{"formula": "tetragonal Co1 Fe1 Se2", "sg": "P-4m2, No. 115", "xc": "r2SCAN+rVV10", "energy of formation [eV per atom]": -0.32}
{"formula": "tetragonal Ga2 Mg1 Y2", "sg": "P4/mbm, No. 127", "xc": "r2SCAN", "colour CIELAB (L*)": 74, "colour CIELAB (a*)": -3, "colour CIELAB (b*)": 1, "colour CIELAB (C*)": 3}